First-principles data

- RuTi (Pm-3m), dissolved Cr, rich limits set by the pure elements or spontaneous vacancies, ignoring other compounds: optB86b-vdW on r2SCAN geometries (remark: the same calculation in r2SCAN missed its lab check; this route is in doubt) equilibrium activation energy of diffusion by Ru vacancies, from its most stable site (Ru-rich) 7.31 eV, equilibrium activation energy of diffusion by Ti vacancies, from its most stable site (Ru-rich) 4.47 eV, equilibrium activation energy of diffusion by Ru vacancies, from its most stable site (Ti-rich) 5.28 eV, equilibrium activation energy of diffusion by Ti vacancies, from its most stable site (Ti-rich) 8.55 eV
- Al$_{3}$Ru$_{2}$ (#139), solute Zr atoms, rich limits from the elemental reference phases or the onset of spontaneous vacancy formation, neglecting secondary compound phases: r2SCAN (remark: this method missed its lab check; this route is in doubt) equilibrium activation energy of diffusion by Ru vacancies, from its most stable site (Ru-rich) 8.36 eV, equilibrium activation energy of diffusion by Al vacancies, from its most stable site (Ru-rich) 3.47 eV, equilibrium activation energy of diffusion by Ru vacancies, from its most stable site (Al-rich) 3.51 eV, equilibrium activation energy of diffusion by Al vacancies, from its most stable site (Al-rich) 4.99 eV
- ruthenium monosilicide (#221), solute Nb atoms, rich limits from the elemental reference phases or the onset of spontaneous vacancy formation, neglecting secondary compound phases: PBEsol on r2SCAN geometries (remark: the same calculation in r2SCAN missed its lab check; may not be converged with the cell's size; this route is in doubt) equilibrium activation energy of diffusion by Ru vacancies, from its most stable site (Ru-rich) 5.41 eV, equilibrium activation energy of diffusion by Si vacancies, from its most stable site (Ru-rich) 3.76 eV, equilibrium activation energy of diffusion by Ru vacancies, from its most stable site (Si-rich) 4.01 eV, equilibrium activation energy of diffusion by Si vacancies, from its most stable site (Si-rich) 6.05 eV